[DFT (r2SCAN)] rhombohedral V₄Li₃B₁₀F₂ (R3̄m, rhombohedral): ΔH_f = -1.18 eV per atom
[DFT (r2SCAN)] orthorhombic Th-Ir compound ThIr (Cmcm, orthorhombic): bulk modulus B = 139 GPa
[HSE06, as a correction to r2SCAN+rVV10] tetragonal GaInTeO₆(110) surface (P4₂nm, tetragonal) (remark: about 0.7 eV more on a face of like energy): HSE06-calculated ionization energy (IE) = 9.05 eV, depth of the HSE06 conduction band minimum below the vacuum level = 6.33 eV
[DFT (r2SCAN)] orthorhombic Cu₃LiSiTe₂Se₂ (Pnma, orthorhombic): magnetization M = 0.00 μ_B/atom
[hybrid DFT (HSE06)] triclinic NbGa₂₄B₇N₃₂ (P1, triclinic): calculated bandgap energy = 1.52 eV
[hybrid DFT (HSE06)] trigonal Mn₄Se₃Br₂ (P3̄m1, trigonal): calculated lowest direct bandgap = 1.22 eV
[DFT (r2SCAN)] cubic yttrium bismuth oxide (Y₃BiO₆) (Ia3̄, cubic), (110) slab: surface energy σ = 1.04 J/m2
[derived from HSE06, and from the study of self-trapping (r2SCAN, with the carrier's self-interaction removed), with any spin-orbit correction] monoclinic SnSi₂O₆ (C2, monoclinic): calculated bandgap with any SOC correction, minus the depth of the electron polaron level = 3.62 eV
[DFT (r2SCAN)] rhombohedral Nb₃C₂O₂ (R3̄m, rhombohedral): crystal density = 6.78 g/cm³, ΔE vs. competing phases = 116 meV/atom, energy of cohesion = 7.19 eV per atom, DOS(E_F) = 0.47 per eV per atom
[DFT (r2SCAN)] tetragonal NbAs (niobium monoarsenide) (I4₁md, tetragonal): crystal density = 7.93 g/cm³, ΔE vs. competing phases = -110 meV/atom, energy of cohesion = 5.43 eV per atom, DOS(E_F) = 0.06 per eV per atom; vs observed: density = 7.93 g/cm³ (tetragonal)
[B3LYP] AgAu18Al17S36 (P-3m1) (remark: the magnetic order is undecided): magnetization M = 0.03 μ_B/atom
[DFT (r2SCAN)] trigonal sodium hafnium titanium oxide (Na₂Hf₂Ti₂O₉) (P3̄c1, trigonal): crystal density = 5.75 g/cm³, energy of cohesion = 6.56 eV per atom
[r2SCAN+rVV10] monoclinic lithium thallium fluoride (Li₃TlF₆) (P2₁/c, monoclinic): magnetization M = 0.00 μ_B/atom
[hybrid DFT (HSE06)] tetragonal SnSr₂GeO₆ (I4/m, tetragonal): calculated lowest direct bandgap = 2.98 eV, calculated E_gap with SO coupling = 2.98 eV
[DFT (r2SCAN)] trigonal magnesium beryllium nitride (MgBe₂N₂) (P3̄m1, trigonal): magnetization M = 0.00 μ_B/atom
[r2SCAN+rVV10] monoclinic CrSc₂₂GdTe₁₂Se₂₄(011) surface (Pm, monoclinic) (remark: may be polar): surface energy σ = 0.64 J/m2